First-principles data

formula	space group	case	functional	result
Pb$_{3}$GeSi$_{3}$C$_{5}$	P3m1, no. 156	neutral $\mathrm{V_{Si}}$ (site 3 of 3), simulation box of 36 atoms	PBE	calculated gap between filled and empty levels 0.000 eV
HfTe5	Cmcm	-	HSE06	calculated gap between filled and empty levels 0.087 eV
4H-Ge	P6$_{3}$/mmc, no. 194	$\mathrm{P_{Ge}}$ (site 2 of 2), 1 out of 32	LDA	calculated gap between filled and empty levels 0.000 eV
AlGa$_{2}$In$_{2}$Sb$_{5}$	R3m, no. 160	$\mathrm{Ge_{Al}}$, 1 out of 4	r2SCAN	calculated gap between filled and empty levels 0.000 eV
BiNiLu	I$\bar{4}$m2, no. 119	$\mathrm{Si_{Bi}}$, doped at 1 in 8, biaxially strained by -1% in the (001) plane	PBEsol	calculated gap between filled and empty levels 0.000 eV
ordered Sb$_{2}$Se$_{1.5}$Te$_{1.5}$	C2/m, no. 12	$\mathrm{Ge_{Sb}}$ (site 2 of 2), x_Ge = 12.5%	PBEsol	calculated gap between filled and empty levels 0.000 eV
Ga5P2As2Sb	Cm	neutral Sb-on-As antisite (site 1 of 2), 30-atom cell	PBEsol	calculated gap between filled and empty levels 0.000 eV
Li2VAlO4	Pmmn	neutral Li vacancy, 32-atom cell	PBE0	calculated gap between filled and empty levels 0.000 eV; net spin moment of the cell 7 μB; largest spin moment on one atom 1.334 μB
CoMnF$_{4}$	Cmm2, no. 35	-	LDA+U	calculated gap between filled and empty levels 2.405 eV
GeSi$_{2}$	P3m1, no. 156	$\mathrm{P_{Si}}$ (next to 4 Si), 1 out of 16	HSE06	calculated gap between filled and empty levels 0.000 eV
GaAl2As3	P3m1	neutral As vacancy (next to 3 Al and 1 Ga), 24-atom cell	HSEsol	calculated gap between filled and empty levels 0.000 eV
AlIn$_{2}$Sb$_{3}$	I$\bar{4}$m2, no. 119	$\mathrm{Pb_{Al}}$, 1 out of 5	PBE	calculated gap between filled and empty levels 0.000 eV